We ran r²SCAN on Dy1 Li3 Pm2 Se6 (C2/m) and found that its distance to the next valence band is 0.11 eV.
When Al2 Au1 Tc1 (P4/mmm) is calculated with r²SCAN, the mean Bader basin volume (Tc) is 22.5 Å³, the mean Bader basin volume (Au) is 23.6 Å³ and the mean Bader basin volume (Al) is 5.9 Å³.
When Rb2 S2 Se2 U1 (Immm) is calculated with r2SCAN + SOC, the r2SCAN gap with the coupling is 0.29 eV.
When the 151Eu Mössbauer spectrum of Eu3Gd(PO4)4 (Cm) is calculated with r²SCAN, the mean isomer shift against EuF3 is 1.1 mm/s.
We ran r2SCAN+rVV10 on C14H8Br2O2 (P21212) and found that its electrons per atom (filled shells, C 2p) is 2.7, its band centre from the valence band top (filled shells, C 2p) is -4.95 eV, its electrons per atom (filled shells, H 1s) is 0.7, its band centre from the valence band top (filled shells, H 1s) is -5.84 eV, its electrons per atom (filled shells, O 2p) is 4.6 and its band centre from the valence band top (filled shells, O 2p) is -3.68 eV.
We ran r²SCAN on Al5 Pt4 Y2 (Fmmm) and found that its shear modulus is 64.8 GPa, its Young's modulus is 168 GPa, its Poisson ratio is 0.29, its density is 9.07 g/cm³, its hydrostatic bulk modulus is 135 GPa and its universal anisotropy index is 0.11.
When Ta5Au (Cmmm) is calculated with r²SCAN, the formation energy is -0.03 eV/atom.
We ran r2SCAN+rVV10 on RbAu4TlP2 (I-4) and found that its formation energy is -0.16 eV/atom.
When Al1 Ir6 Sc5 (Immm) is calculated with r²SCAN, the states at the Fermi level per eV per atom of its element (Sc 3d) is 0.036, the states at the Fermi level per eV per atom of its element (Ir 5d) is 0.12 and the states at the Fermi level per eV per atom of its element (Al 3p) is 0.13.
We ran r²SCAN on La14 Sr1 Y1 (P4/mmm) and found that its mean Bader charge (Sr) is 0.89 e, its mean Bader charge (La) is -0.05 e and its mean Bader charge (Y) is -0.15 e.
We ran r2SCAN+U shifted to the HSE06 gap on CaInCr2O8 (I-4m2) and found that its refractive index at long wavelengths is 2.32, its electronic permittivity is 5.38, its refractive index at 589 nm is 3.65, its birefringence at long wavelengths is 0.388, its birefringence at 589 nm is 1.431 and its onset of direct absorption at 1 per μm is 2.04 eV.
When Pt2AgZn6 (C2/m) is calculated with r²SCAN, the states at the Fermi level is 0.29 per eV per atom.
When Ir2 Si3 Zr3 (Cmcm) is calculated with r²SCAN, the permittivity at 633 nm (ε1) is 8.0 and the permittivity at 633 nm (ε2) is 18.
We ran r2SCAN+rVV10 shifted to the HSE06 gap on Ca1 I2 N2 Sr3 (Cm) and found that its onset of direct absorption at 1 per μm is 3.02 eV, its theoretical onset above band gap is 0.05 eV, its onset of direct absorption at 10 per μm is 3.64 eV, its direct absorption at 589 nm is 0.00 per μm and its efficiency of an ideal solar cell 0.5 μm thick by direct absorption is 4.3 %.
When CaNbSi2O7 (C2) is calculated with r²SCAN, the volume is 12.1 Å³/atom.
When Fe1 Mo3 S4 (P-1) is calculated with r²SCAN, the largest spin moment within a sphere is 3.28 μB.